[r²SCAN] TiWCo2Si2 [P21/m], spin polarization neglected: ρ = 8.99 g/cm^3, cohesive energy (E_coh) = 5.80 eV atom⁻¹, electronic density of states at the Fermi level N(E_F) = 0.44 per eV per atom
[r²SCAN] SrZn2 [Imma]: ρ = 5.18 g/cm^3, energy relative to competing phases = -16 meV atom⁻¹, cohesive energy (E_coh) = 1.83 eV atom⁻¹, electronic density of states at the Fermi level N(E_F) = 0.52 per eV per atom
[r²SCAN] Li2Nb3S6 [R3m]: ρ = 4.28 g/cm^3, energy relative to competing phases = 28 meV atom⁻¹, cohesive energy (E_coh) = 5.08 eV atom⁻¹, electronic density of states at the Fermi level N(E_F) = 0.28 per eV per atom
[rev-vdW-DF2] GeAs4Te7 [P-3m1]: ρ = 6.28 g/cm^3, energy relative to competing phases = 3 meV atom⁻¹
[r2SCAN+D4] Ra2P2PoS5 [P-1]: ρ = 5.10 g/cm^3
[vdW-DF3-opt2] HoAu4 [I4/m]: ρ = 16.83 g/cm^3, energy relative to competing phases = -23 meV atom⁻¹, electronic density of states at the Fermi level N(E_F) = 0.29 per eV per atom
[r²SCAN] TaRh2 [Pnma]: ρ = 14.16 g/cm^3, cohesive energy (E_coh) = 6.90 eV atom⁻¹, electronic density of states at the Fermi level N(E_F) = 0.43 per eV per atom
[r2SCAN+rVV10] B2 VMn: ρ = 6.81 g/cm^3, energy relative to competing phases = -59 meV atom⁻¹, cohesive energy (E_coh) = 4.43 eV atom⁻¹, electronic density of states at the Fermi level N(E_F) = 0.58 per eV per atom
[r²SCAN] ScFeH4 [P4/mmm]: ρ = 3.92 g/cm^3, energy relative to competing phases = 96 meV atom⁻¹, cohesive energy (E_coh) = 3.31 eV atom⁻¹, electronic density of states at the Fermi level N(E_F) = 0.04 per eV per atom
[r²SCAN] Ti3Pt3Sn2Si [P3m1]: ρ = 9.77 g/cm^3, energy relative to competing phases = 26 meV atom⁻¹, cohesive energy (E_coh) = 5.65 eV atom⁻¹
[r2SCAN+rVV10] Hg3Ga4Se9 [C2]: ρ = 6.44 g/cm^3, energy relative to competing phases = 12 meV atom⁻¹, cohesive energy (E_coh) = 2.96 eV atom⁻¹
[r2SCAN+U+rVV10] ScCrF5 [C2/c]: ρ = 3.23 g/cm^3, energy relative to competing phases = 36 meV atom⁻¹